Computed values

cubic Mg2NiCu(110) in Fm-3m, slab thickness = 6.5 Å by optPBE-vdW => electronic density of states near the Fermi level (within about 0.2 eV) 0.504 states/eV per atom
Hf5In3 in P4/mmm, (110) surface, 4.3 Å film by r²SCAN+D3(BJ) (remark: doubtful) => electronic density of states near the Fermi level (within about 0.2 eV) 1.135 states/eV per atom
La4RuAu in C2/c, (100) surface, 8.3 Å film by vdW-DF2 => electronic density of states near the Fermi level (within about 0.2 eV) 1.313 states/eV per atom
orthorhombic RuCo4Ni(010) in Amm2, slab thickness = 6.3 Å by DFT-r2SCAN => electronic density of states near the Fermi level (within about 0.2 eV) 0.788 states/eV per atom, electron spin polarization in an energy window around E_F -53.87 %, maximum local spin moment 2.181 Bohr magnetons
Ir4Co, (0001) film, ~11 Å slab cut parallel to {111} of the cubic parent structure, with Rh occupying the outermost Ir sites by DFT (LDA) => electronic density of states near the Fermi level (within about 0.2 eV) 1.479 states/eV per atom, electron spin polarization in an energy window around E_F -5.02 %, maximum local spin moment 1.319 Bohr magnetons
cubic Co4GaSe8(001) in F-43m, slab thickness = 15.0 Å by BLYP => electronic density of states near the Fermi level (within about 0.2 eV) 0.501 states/eV per atom
tetragonal MgY4Te5 in I4/m by mBEEF => electronic density of states near the Fermi level (within about 0.2 eV) 0.568 states/eV per atom
tetragonal Nb3Al2(100) in P4/mbm, slab thickness = 13.9 Å by DFT-PBEsol => electronic density of states near the Fermi level (within about 0.2 eV) 0.689 states/eV per atom
monoclinic NbWMo(110) in C2/m, slab thickness = 7.8 Å by WC => electronic density of states near the Fermi level (within about 0.2 eV) 0.925 states/eV per atom
monoclinic Ba4Sr2Ca3(001) in C2/m, slab thickness = 9.9 Å by r²SCAN+SOC => electronic density of states near the Fermi level (within about 0.2 eV) 1.491 states/eV per atom
FeCo5Al6 in Cmmm, (010) surface, 6.0 Å film by DFT (LDA) => electronic density of states near the Fermi level (within about 0.2 eV) 1.097 states/eV per atom, electron spin polarization in an energy window around E_F -44.56 %, maximum local spin moment 1.437 Bohr magnetons
RhNi3Si2 in Pmc21, (110) surface, 9.6 Å film by DFT-r2SCAN => electronic density of states near the Fermi level (within about 0.2 eV) 0.519 states/eV per atom
cubic MgYPt2(110) in Fm-3m, slab thickness = 4.7 Å by DFT-r2SCAN => electronic density of states near the Fermi level (within about 0.2 eV) 0.416 states/eV per atom
tetragonal SrPdAgSi2(100) in I-4m2, slab thickness = 8.7 Å by vdW-DF3-opt2 => electronic density of states near the Fermi level (within about 0.2 eV) 0.558 states/eV per atom
Pt7Ag2 in P-31m by DFT-PBEsol => electronic density of states near the Fermi level (within about 0.2 eV) 1.173 states/eV per atom, G_H 74.39 GPa, E_Hill 202.7 GPa, C11 384.8 GPa, C12 188.6 GPa, C13 174.3 GPa
hexagonal Hf3AuCu2Zn3 in P-62m by DFT-r2SCAN => electronic density of states near the Fermi level (within about 0.2 eV) 0.532 states/eV per atom
tetragonal WSi2C3(100) in I-4m2, slab thickness = 7.8 Å by DFT-r2SCAN => electronic density of states near the Fermi level (within about 0.2 eV) 0.246 states/eV per atom
Sr2Cu, (110) film, roughly 8 Å in thickness, outermost Cu sites occupied by Au by DFT-PBEsol => electronic density of states near the Fermi level (within about 0.2 eV) 1.064 states/eV per atom
TaW2Mo, (010) film, ~11 Å thick, indexed on the ordered crystal's axes, outermost Mo replaced by Ti by DFT-HSE06 => electronic density of states near the Fermi level (within about 0.2 eV) 0.576 states/eV per atom
hexagonal CrPdAs in P-62m by DFT-PBEsol => electronic density of states near the Fermi level (within about 0.2 eV) 0.495 states/eV per atom, electron spin polarization in an energy window around E_F 18.47 %, maximum local spin moment 2.652 Bohr magnetons
TiNbCN in I41md, (110) surface, 4.6 Å film by DFT-PBEsol => electronic density of states near the Fermi level (within about 0.2 eV) 0.496 states/eV per atom
tetragonal Sc4Zr5(110) in I4/mmm, slab thickness = 20.2 Å by DFT (LDA) => electronic density of states near the Fermi level (within about 0.2 eV) 1.535 states/eV per atom
Y3MnAl3Si2 in P-62m by DFT-r2SCAN (remark: not the ground state) => electronic density of states near the Fermi level (within about 0.2 eV) 0.430 states/eV per atom, electron spin polarization in an energy window around E_F -20.77 %, maximum local spin moment 2.881 Bohr magnetons
tetragonal RhPd5(101) in P4/mmm, slab thickness = 10.6 Å by DFT (LDA) (remark: doubtful) => electronic density of states near the Fermi level (within about 0.2 eV) 2.182 states/eV per atom
orthorhombic Ti2NbAl3 in Cmmm by DFT-PBEsol => electronic density of states near the Fermi level (within about 0.2 eV) 0.695 states/eV per atom, G_H 69.67 GPa, E_Hill 177.8 GPa, isotropic Poisson ratio (VRH) 0.276, aggregate compressional wave velocity V_P 6.931 km s⁻¹, speed of sound (shear waves, polycrystal) 3.856 km s⁻¹
tetragonal CaNi2Cu4(101) in I4/mmm, slab thickness = 11.3 Å by DFT (LDA) => electronic density of states near the Fermi level (within about 0.2 eV) 0.537 states/eV per atom
tetragonal SrRuSi3 in I4mm by DFT-HSE06 => electronic density of states near the Fermi level (within about 0.2 eV) 0.377 states/eV per atom
TiNbSi4 in C2/m, (001) surface, 7.2 Å film by DFT-r2SCAN => electronic density of states near the Fermi level (within about 0.2 eV) 0.447 states/eV per atom
monoclinic Y6CSe5(010) in C2/m, slab thickness = 5.9 Å by r²SCAN+SOC => electronic density of states near the Fermi level (within about 0.2 eV) 0.651 states/eV per atom
orthorhombic Ti3Ru(010) in Cmcm, slab thickness = 8.8 Å by r²SCAN+rVV10+SOC => electronic density of states near the Fermi level (within about 0.2 eV) 0.966 states/eV per atom
rhombohedral PtPdNi2(11-20) in R3m, slab thickness = 5.3 Å by DFT-HSE06 => electronic density of states near the Fermi level (within about 0.2 eV) 0.273 states/eV per atom, electron spin polarization in an energy window around E_F -4.77 %, maximum local spin moment 1.441 Bohr magnetons
CoPt3Ni3, (010) film, thickness ≈ 7 Å, indices referred to the ordered cell by BLYP => electronic density of states near the Fermi level (within about 0.2 eV) 1.397 states/eV per atom, electron spin polarization in an energy window around E_F -62.70 %, maximum local spin moment 1.920 Bohr magnetons